Simulation summary

a search for hops corrected in HSE06 (with a learned potential, which alone relaxed some or all structures) run on hafnon (hafnium orthosilicate) finished: lowest barrier to long-range interstitial Cu migration with the HSE06 hybrid functional = 0.019 eV
r²SCAN run on LiPd3(111) surface in Pm-3m finished: work function = 4.6 eV
r²SCAN run on Na2HgO2 in I4/mmm finished: bulk modulus K = 51 GPa
PBEsol run on CoNiSi4 in P4/mmm finished: magnetic moment per atom = 0.0 μB/atom